DFT results

Crystal	Symmetry	Method	Remark	ΔE<sub>f</sub> [eV/atom]
Pt<sub>5</sub>CdSi	P4/mmm	HSE06	-	-0.56
Hf<sub>2</sub>Ti<sub>4</sub>NiSb	Pm	HSE06	-	-0.18
PbCdSn<sub>2</sub>Te<sub>4</sub>	P2/m	LDA	-	-0.28
La2AsBi	Imma	r²SCAN	-	-1.54
KSnH	P21/m	AM05	doubtful: it includes the strain energy of another functional's geometry	-0.18
C<sub>6</sub>H<sub>6</sub>N<sub>2</sub>O<sub>2</sub>S	P-1	rVV10	-	-0.24
PtNi<sub>2</sub>Cu<sub>2</sub>Al<sub>5</sub>	P4mm	PET-OMat-S (machine-learned potential)	-	-0.52
LiTiPtGa	F-43m	HSE06	-	-0.92
Ca<sub>5</sub>In<sub>4</sub>Sn	P4/mmm	PBEsol	-	-0.54
Au<sub>5</sub>Pt	P-62m	HSE06	-	0.02
MoPtSe<sub>2</sub>Te<sub>2</sub>	P-3m1	r2SCAN+rVV10	-	-0.26
InGa<sub>4</sub>Al<sub>2</sub>As<sub>7</sub>	R3m	MS-B86bl	doubtful: it includes the strain energy of another functional's geometry	-0.37
BeSe2	Pnnm	SCAN	-	-0.33
GaSeCl	Pmmn	r²SCAN	doubtful: it includes the strain energy of another functional's geometry	-0.83
Al<sub>4</sub>N<sub>2</sub>AsSb	P-4m2	HSE06	doubtful: it includes the strain energy of another functional's geometry	-0.50
TaNb<sub>2</sub>Si<sub>6</sub>	P1	r2SCAN+rVV10	-	-0.54